Computed values

Formula & Space group & Functional & Remark & Result \\
\hline
C8H22CeCl3O3 & P-1, #2 & r2SCAN+rVV10 & - & B/G 2.14; longitudinal wave velocity 3.21 km s⁻¹; shear-wave speed c$_s$ 1.72 km s⁻¹; mean sound speed 1.92 km s⁻¹; Debye temperature 265 K; minimum lattice contribution to the thermal conductivity 0.79 W/(m·K) \\
Ba$_3$CuAu$_2$ & Pnma, orthorhombic & r²SCAN & - & density of states at the Fermi level with spin-orbit coupling 0.68 per eV per atom \\
C$_{18}$H$_{14}$BrN$_3$O$_2$S & P$\bar{1}$, triclinic & HSE06 & - & calculated bandgap energy 3.1 eV \\
K$_3$LaSm$_2$S$_6$ & C2/m, monoclinic & r2SCAN+rVV10 & - & shortest Sm–S bond length 2.82 angstrom; shortest La–S bond length 2.89 angstrom; shortest K–S bond length 3.16 angstrom \\
ScPt & Cmcm & r²SCAN & - & bare plasma frequency ω$_{pl}$ 4.27 eV; square root of the mean-square Fermi velocity 4.78 ×10⁵ m/s; product of electrical resistivity ρ and carrier mean free path λ 14.2 ×10⁻¹⁶ Ω m²; min. plasma freq. 2.70 eV; largest principal plasma frequency 5.53 eV; ρ$_{0λ}$ along the best axis 9.55 ×10⁻¹⁶ Ω m² \\
Ni$_4$GeP & Pnma, orthorhombic & r²SCAN & - & Ni-3d N(E$_F$) per eV per Ni atom 0.40; Ge-4s N(E$_F$) per eV per Ge atom 0.071; Ge-4p N(E$_F$) per eV per Ge atom 0.28; P-3p N(E$_F$) per eV per P atom 0.27 \\
Sr$_2$Rh$_5$Bi$_4$ & Fmmm, orthorhombic & r²SCAN & - & unscreened plasma energy of the conduction electrons 3.05 eV; minimum Drude plasma frequency over polarization directions 2.01 eV; energy of the lowest plasmon mode 13.16 eV; α$_s$ (opaque sample) 47 %; T$_{lum}$ (film thickness 10 nm) 31 %; spectral extent of optical hyperbolicity 0.00 eV \\
BaPdZn$_3$ & Cmcm, orthorhombic & r²SCAN & metallic, and in good metals electrons carry most of the heat & B/G 2.15; longitudinal wave velocity 3.49 km s⁻¹; shear-wave speed c$_s$ 1.87 km s⁻¹; mean sound speed 2.09 km s⁻¹; Debye temperature 225 K; minimum lattice contribution to the thermal conductivity 0.53 W/(m·K) \\
Pd2ZrGa & Pmmn & r²SCAN & - & maximum ρλ over the transport axes 17.8 ×10⁻¹⁶ Ω m² \\
Zr$_8$Te$_2$S & C2/m, monoclinic & r²SCAN & - & volume-normalized absorption cross section of a small nanosphere in water (400–700 nm) 14 μm²/μm³; volume-normalized absorption cross section of a small nanosphere in water (700–1350 nm) 5.0 μm²/μm³ \\
HfZrBiAs & P$\bar{3}$m1, trigonal & r²SCAN & - & shortest Hf–As bond length 2.66 angstrom; shortest Zr–As bond length 2.68 angstrom; shortest Hf–Bi bond length 3.00 angstrom \\
Sr2Au6Ga3 & R-3c & r²SCAN & - & unsigned quadrupole coupling constant (QCC) of Ga 18.3 MHz; Ga NQR frequency ν$_{NQR}$ (highest line) 9.79 MHz \\